Simulation summary

* SrLaC4 [P4/mmm]: r2SCAN net magnetic moment 0.00 μB/atom
* hexagonal Ni2SbTe2 [P63/mmc]: r2SCAN net magnetic moment 0.00 μB/atom
* delafossite RhCuO2: HSE06 net magnetic moment 0.00 μB/atom
* ZnSnO2 [Cmc21]: r²SCAN+rVV10 net magnetic moment 0.00 μB/atom
* triclinic AuSbTe [P-1]: r²SCAN+rVV10 net magnetic moment 0.00 μB/atom
* tetragonal Ga3RuSc4 [P4/mmm]: r2SCAN net magnetic moment 0.00 μB/atom
* hexagonal Pt2NaS3 [P63mc]: optB86b-vdW net magnetic moment 0.00 μB/atom
* SrSe3 [Pca21]: r²SCAN+rVV10 net magnetic moment 0.00 μB/atom
* monoclinic TaLi3O4 [C2/m]: PBEsol net magnetic moment 0.00 μB/atom
* triclinic AlGa3TeSe3 [P1]: r²SCAN+D4 net magnetic moment 0.00 μB/atom
* tetragonal Al3CuSr [I4mm]: r2SCAN net magnetic moment 0.00 μB/atom
* Sn5GeSi2 [I-4]: r2SCAN net magnetic moment 0.00 μB/atom
* Sc2NbB4 [Imm2]: r²SCAN+rVV10 net magnetic moment 0.00 μB/atom
* orthorhombic Sc2SeS2 [Immm]: r2SCAN net magnetic moment 0.00 μB/atom
* orthorhombic Cu2Ge [Pnma]: r2SCAN net magnetic moment 0.00 μB/atom
* triclinic Zn4CdMg3Si6As12S2 [P1]: r²SCANh net magnetic moment 0.00 μB/atom
* rock-salt YBi [Fm-3m]: r²SCAN+rVV10 net magnetic moment 0.00 μB/atom
* orthorhombic Sn3InNaGe2 [P21212]: HSEsol net magnetic moment 0.00 μB/atom
* triclinic Mo6TiS8 [P1]: r2SCAN net magnetic moment 0.00 μB/atom
* rhombohedral CrAg2IO6 [R3]: r2SCAN net magnetic moment 0.00 μB/atom
* trigonal Mg3Ca3Li2NaSbAs2Te3 [P3m1]: r2SCAN net magnetic moment 0.00 μB/atom
* CuWO4 [P-1]: r²SCAN+U (remark: the magnetic order is undecided) net magnetic moment 0.06 μB/atom
* Si3As4O12 [P1]: r2SCAN net magnetic moment 0.00 μB/atom
* monoclinic SnPd3O8 [P21/c]: r2SCAN net magnetic moment 0.00 μB/atom